Simulation summary

Fe2Ge [Pbcm] (no spin) was studied in r2SCAN, where its volume equals 11.4 Å³ per atom.